[r2SCAN molecular dynamics] hydroxylated monoclinic HfO2(001), with 7.6 bridging OH per nm², then modified (OH replaced by Br: 0.9 per nm²), recoil ejection of HfBr from the surface, kick along the outward normal to the group HfBr as a whole, which has 6 Hf-O bonds to the surface and whose Hf lies 2.44 Å below the highest atom, 1.06 nm² cell at 0 K, one trajectory after a recoil of 17.0 eV, the departing fragment being the kicked atoms with any ligands that hung on them, less any that have broken away (remark: may be off, as the trajectory didn't conserve energy well): backward pull on the departing fragment at 149.56 fs = 0.99 eV/Å, backward pull on the departing fragment at 190.7 fs = 0.05 eV/Å, backward pull on the departing fragment at 233.14 fs = 1.32 eV/Å, backward pull on the departing fragment at 281.46 fs = 0.89 eV/Å